Simulation summary

HSE06 gives rhombohedral Ti2ScN (R-3m) a density of states N(E) averaged over approximately E_F ± 0.2 eV of 0.763 states/eV per atom and an average band velocity magnitude at E_F of 2.746 10⁵ m/s.

optB88-vdW predicts that tetragonal SnSbO4 (I-4m2) has a density of states N(E) averaged over approximately E_F ± 0.2 eV of 0.209 states/eV per atom.

PBEsol predicts that tetragonal NbCo2Cu (I4/mmm) (constrained to the MoCo2Cu lattice) has a density of states N(E) averaged over approximately E_F ± 0.2 eV of 0.951 states/eV per atom, an average band velocity magnitude at E_F of 2.703 10⁵ m/s and a largest on-site spin moment of 0.000 μB.

PBEsol gives HfSb (P213) a density of states N(E) averaged over approximately E_F ± 0.2 eV of 0.367 states/eV per atom, a polycrystalline shear modulus in the Voigt-Reuss-Hill approximation of 65.05 GPa, a modulus of elasticity (Hill average) of 165.5 GPa, an elastic stiffness constant C11 of 240.6 GPa, an elastic stiffness constant C12 of 61.61 GPa and an elastic stiffness constant C44 of 52.44 GPa.

LDA gives SrScS2 (R-3m) (on the lattice of CaScS2) a density of states N(E) averaged over approximately E_F ± 0.2 eV of 0.362 states/eV per atom and an average band velocity magnitude at E_F of 6.020 10⁵ m/s.

WC predicts that tetragonal EuSi2 (I4_1/amd) has a density of states N(E) averaged over approximately E_F ± 0.2 eV of 0.580 states/eV per atom, a spin polarization near E_F of 47.06 % and a largest on-site spin moment of 6.604 μB.

WC gives tetragonal CrRh6Pt (P4/mmm) a density of states N(E) averaged over approximately E_F ± 0.2 eV of 1.160 states/eV per atom, a spin polarization near E_F of 10.25 % and a largest on-site spin moment of 1.193 μB.

PBEsol gives CaNi2AlIn (I-4m2) a density of states N(E) averaged over approximately E_F ± 0.2 eV of 0.600 states/eV per atom.

BLYP predicts that MgCu2WN4 (I-42m) (+3% uniaxial strain along [100], other dimensions held) has a density of states N(E) averaged over approximately E_F ± 0.2 eV of 0.701 states/eV per atom.

r2SCAN predicts that tetragonal Sr3Zn (P4/mmm) has a density of states N(E) averaged over approximately E_F ± 0.2 eV of 0.937 states/eV per atom and an average band velocity magnitude at E_F of 3.548 10⁵ m/s.

GAM gives rhombohedral WTa2Mo2C5 (R3m) a density of states N(E) averaged over approximately E_F ± 0.2 eV of 0.492 states/eV per atom.

LDA predicts that tetragonal Sr2Rh2GeSi (P4mm) has a density of states N(E) averaged over approximately E_F ± 0.2 eV of 0.529 states/eV per atom.

optB88-vdW gives tetragonal Ta4Pt5Pd (P4/mmm) a density of states N(E) averaged over approximately E_F ± 0.2 eV of 0.627 states/eV per atom.

MS-B86bl gives AlNi (C2/m) a density of states N(E) averaged over approximately E_F ± 0.2 eV of 0.382 states/eV per atom.

r2SCAN gives orthorhombic AlMo3 (Immm) a density of states N(E) averaged over approximately E_F ± 0.2 eV of 0.710 states/eV per atom and an average band velocity magnitude at E_F of 3.966 10⁵ m/s.

HSE06 predicts that CdRuNi2C (P4/mmm) (+1.5% uniaxial strain along [100]) has a density of states N(E) averaged over approximately E_F ± 0.2 eV of 0.114 states/eV per atom, an E_strained − E_unstrained of 2.040 meV per atom and a uniaxial stress σ (positive in tension) of 3.597 GPa.